DFT results

the Σ39 (111) twist grain boundary in diamond-cubic Si was studied in DFT (r2SCAN) (remark: not checked against measurements; the cut leaves faces that lie above the crystal's plain ones), where its separation work equals 2.69 J m-2.
Within DFT (r2SCAN), the bcc W(001)/W(001) interface with 8.3 × 10¹⁴ C atoms/cm² between the two sides (written bottom/top, parallel close-packed rows) (remark: this method missed its lab check; an idealized interface; it has moments that may be an artifact) is found to have a W_sep,min of 4.71 J m-2.